Compound & Space group & System & Method & Energy in PBE above the lower structure in its try's report [meV per atom] \\
\hline
Li3P & Fm-3m & compare: structure & PBE against the same structure & 33 \\
monoclinic Ba(OH)$_{2}$ & C2 & compare: structure & PBE against the same structure & 14 \\